First-principles data

monoclinic Ga2Si2S5O [Cm] by GGA-PBEsol => atomic volume 18.0 Å³/atom
hexagonal Sc3PtGa5 [P-62m] by SCAN+rVV10 => atomic volume 17.0 Å³/atom
trigonal Ba3SrTaNbO9 [P3m1], +2% equibiaxial strain in (0001) by GGA-PBEsol => atomic volume 15.6 Å³/atom
Sr2Pd3CuBi4 [P-4m2] by mBEEF => atomic volume 25.1 Å³/atom